Calculated properties

[DFT (PBEsol)] monoclinic MgMnBi2S4Cl2 (space group C2/m, monoclinic), neutral S vacancy (VS) (4-fold site), cell size N_atoms = 30 (remark: not the ground state): calculated largest gap near E_F = 0.613 eV, calculated HOMO-LUMO gap = 0.613 eV
[DFT (PBEsol)] rhombohedral PtNi6 (space group R-3m, rhombohedral), (11-20) surface plane, 3.8 Å thick layer: D(E) averaged from about 0.2 eV below to about 0.2 eV above E_F = 1.753 states/eV per atom, spin polarization near the Fermi level = -74.40 %, largest on-site spin moment = 0.875 μ_B
[HSE06+D3(BJ)] monoclinic PdSnSe4 (space group P2/m, monoclinic), ultrathin sheet, 2-layer-thick film: ionisation energy = 5.95 eV
[hybrid DFT (HSE06)] hexagonal Ta4V3 (space group P6/mmm, hexagonal), neutral vanadium vacancy (Vac_V), 28-site supercell, μ_V at the V-rich limit (remark: doubtful: it includes the strain energy of another functional's geometry): ΔE_f = 3.24 eV
[r²SCAN+D3(BJ)] orthorhombic InGa3P2As2 (space group Amm2, orthorhombic): calculated largest gap near E_F = 1.033 eV, calculated HOMO-LUMO gap = 1.033 eV
[HSE06+D3] rhombohedral PbZnTe2 (space group R3m, rhombohedral), ultrathin sheet, 1L nanosheet (remark: doubtful): ionisation energy = 5.93 eV
[HSEsol] hexagonal V4C2PS (space group P-6m2, hexagonal), neutral vanadium vacancy (Vac_V) (site 1 of 2), cell size N_atoms = 32: D(E) averaged from about 0.4 eV below to about 0.4 eV above E_F = 0.359 states/eV per atom
[hybrid DFT (HSE06)] orthorhombic CaCu2O3 (space group Pmmn, orthorhombic), Au on the Cu site (AuCu), 1 of 16 replaced (remark: doubtful: the cells may differ in a second way, such as a distortion that only some of them made, so their differences needn't come from the stated change): D(E) averaged from about 0.4 eV below to about 0.4 eV above E_F = 0.124 states/eV per atom
[mBEEF] HfTi3VN5 (space group Cm), neutral H interstitial, 30-atom cell, from the pure elements (remark: doubtful: it includes the strain energy of another functional's geometry): ΔE_f = 2.21 eV
[WC] rhombohedral InGaP2 (space group R-3m, rhombohedral), (11-20) surface plane, 4.0 Å thick layer: electron affinity (EA) = 4.08 eV
[hybrid DFT (HSE06)] AlB3As4 (space group R3m), Te substituting for As (site 4 of 4), 1 in 16 (remark: doubtful: it includes the strain energy of another functional's geometry): ΔE_sub = 2.18 eV
[MACE-MPA-0 (machine-learned potential)] rhombohedral Ba2BiTaO6, neutral O vacancy (VO), 40-atom supercell, referenced to the pure elements: ΔE_f = 4.50 eV
[DFT (PBEsol)] triclinic ZnFePO5 (space group P-1, triclinic), neutral Fe vacancy (VFe) (site 1 of 2), 32-atom supercell, referenced to the pure elements: ΔE_f = 2.57 eV
[PET-OMAD-S (machine-learned potential)] monoclinic InGa2BP4 (space group Pm, monoclinic): Hill shear modulus = 47.42 GPa, E_VRH = 120.2 GPa, energy relative to the composition-weighted average of Ga3BP4 and In3BP4 in their Pmm2 forms = 20.52 meV/atom, Poisson's ratio (Voigt–Reuss–Hill average) = 0.268, Vickers hardness (empirical model) = 7.160 GPa, longitudinal sound velocity v_l (polycrystalline) = 5.895 km s⁻¹
[r²SCAN+SOC] tetragonal LaPt2Zn2 (space group I4/mmm, tetragonal), (100) surface plane, 6.0 Å thick layer (remark: doubtful): work function = 3.76 eV
[DFT (PBEsol)] trigonal ScAl5N6 (space group P31m, trigonal), neutral Al vacancy (VAl) (site 1 of 2), 36-atom supercell, referenced to the pure elements: ΔE_f = 9.40 eV